[r2SCAN] Nb10C7(10-1) surface (C2/m): vacuum work function = 3.85 eV
[r2SCAN] Y2Si(021) surface (Cmcm): vacuum work function = 2.86 eV
[r2SCAN+rVV10] Bi4As2S3 (R-3m), (0001) surface: vacuum work function = 5.43 eV
[r2SCAN] Fe2Co3Ge (P-3m1), (0001) surface: vacuum work function = 4.64 eV
[r2SCAN] Ti4Mo2Si5(001) surface (Ibam): vacuum work function = 3.64 eV
[r2SCAN+rVV10] Cs6K7(10-14) surface (P63/mmc): vacuum work function = 2.13 eV
[r2SCAN+rVV10] Y2GaAs(010) surface (Cmcm): vacuum work function = 3.65 eV
[r2SCAN] CaTi2N3(10-12) surface (P-3m1): vacuum work function = 2.37 eV
[r2SCAN] EuGdPd2P2 (P63/mmc), (0001) surface: vacuum work function = 1.95 eV
[r2SCAN] Hf3NiC(130) surface (Cmcm), spin-paired calculation: vacuum work function = 3.93 eV
[r2SCAN] Ta2Si(012) surface (Fddd): vacuum work function = 4.21 eV
[PBEsol] Nb6RhAu(321) surface (Pm-3): vacuum work function = 4.03 eV
[r2SCAN] W2B(211) surface (I4/mcm): vacuum work function = 4.80 eV
[r2SCAN] Hf2Ti3Si4(110) surface (P41212): vacuum work function = 3.69 eV
[r2SCAN] V6IrSi(321) surface (Pm-3): vacuum work function = 4.03 eV
[r2SCAN] Co2MnSn (Fm-3m), (110) surface: vacuum work function = 4.48 eV
[r2SCAN+rVV10] Sr2Pt(0001) surface (R-3m): vacuum work function = 2.82 eV
[r2SCAN] L10 PdCd(110) surface: vacuum work function = 4.19 eV
[r2SCAN] YIrZn2(170) surface (Cmcm): vacuum work function = 3.49 eV
[r2SCAN] Hf5ZrN5(201) surface (C2/m): vacuum work function = 2.74 eV
[r2SCAN] Nb3Ir(310) surface (Pm-3n): vacuum work function = 4.06 eV
[r2SCAN] LaGd2Ni9(10-11) surface (R-3m): vacuum work function = 3.01 eV
[r2SCAN] Ho2Cu2Zn (P4/mbm), (221) surface: vacuum work function = 3.21 eV
[r2SCAN] Dy4Cu3Ga(01-15) surface (R-3m): vacuum work function = 3.22 eV